Task: estimate the PBEsol ΔSCF on r2SCAN geometries result for interstitial O in bixbyite In2O3 (Ia-3) (charge +2, atom: O with 2 O at 1.44 to 1.46 Å and 1 In at 2.40 Å, part of the defect) (remark: such values missed their lab check; less sure, as charge may have moved towards the hole).
Answer: O 1s core-level binding energy shift from the defect-free crystal 5.54 eV

Task: estimate the LAK ΔSCF on r2SCAN geometries result for a hydroxyl's O at interstitial H (charge +1) in amorphous Ga-Zn oxide (Ga:Zn = 1:2) (remark: a learned potential made the glass; without the cell's charged background, about 0.2 eV higher per unit of positive charge; most sites include a lasting rearrangement of the glass).
Answer: O 1s XPS binding-energy shift from the element's mean in the defect-free film (8-site average) 1.63 eV, O 1s chemical shift with respect to the average O 1s binding energy in the defect-free film, lowest of 8 sites 0.73 eV and XPS binding-energy shift of O 1s from the oxygen average in the defect-free film (highest value among 8 sites) 2.51 eV

Task: estimate the PBEsol ΔSCF on r2SCAN geometries result for the O interstitial next to a substitutional S impurity in Ge-I (at the measured lattice, charge +2, atom: O with 2 Ge at 1.76 to 1.81 Å, part of the defect) (remark: such values missed their lab check; one k-point can split like atoms by about 0.3 eV; less sure, as charge may have moved towards the hole).
Answer: O 1s core-level shift with respect to the oxygen interstitial in the 0 charge state 0.64 eV

Task: estimate the PBEsol ΔSCF on r2SCAN geometries result for a substitutional P impurity at the Al site in α-Al₂O₃ (charge +2, atom: O with 1 P at 1.69 Å and 3 Al at 1.96 to 2.24 Å, 1.7 Å from the defect) (remark: such values missed their lab check).
Answer: O 1s core-level binding energy shift from the defect-free crystal 1.63 eV